{"compound": "RhMnSrGe2", "system": "slab cut parallel to the (100) plane, about 8 Å thick, with Fe for the outermost Mn", "method": "hybrid DFT (HSE06)", "density of electronic states g(E) within roughly 0.2 eV on either side of the Fermi level [states/eV per atom]": 0.304, "spin polarisation in the vicinity of the Fermi level [%]": 12.84, "largest local magnetic moment (spin contribution) [μ_B]": 3.860}
{"compound": "Al5RuTaTi", "space_group": "P4/mmm, #123", "system": "neutral Ta-on-Al antisite (Ta_Al) (next to 8 Al and 4 Ta), 32-atom cell, from the pure elements", "method": "DFT (PBEsol)", "formation energy E_f [eV]": 0.1}
{"compound": "In2Cu3Pd4 (010) surface", "space_group": "C2/m, #12", "system": "8.1 Å film", "method": "hybrid DFT (HSE06)", "remark": "doubtful: it includes the strain energy of another functional's geometry", "surface energy γ [J/m^2]": 1.3}
{"compound": "Al2IrSc", "space_group": "Cmcm, #63", "method": "r²SCAN+SOC", "E_form [eV/atom]": -0.9}